DFT results

Formula & Space group & Theory & Real part of the refractive index at 589 nm with the electric field perpendicular to c & Refractive index at 589 nm for light polarized along c \\
\hline
hexagonal rubidium cobalt hydride (Rb$_{3}$Co$_{2}$H$_{9}$) & P6$_{3}$/mmc, no. 194 & r2SCAN shifted to the HSE06 gap & 1.66 & 1.77 \\